First-principles data

- PbSiC2 (R3m), (11-20) surface, 5.1 Å film: PBE surface energy γ 0.86 J/m^2